compound  symmetry  theory  remark  result
Mg3Pd2Cu  P4/mmm  hybrid DFT (HSE06)  -  volume 15.8 Å^3/atom
monoclinic Pt<sub>3</sub>IrSi<sub>2</sub>  Cm  PET-OMat-S (machine-learned potential)  without LO-TO splitting  ω<sub>max</sub>(Γ) 369 cm-1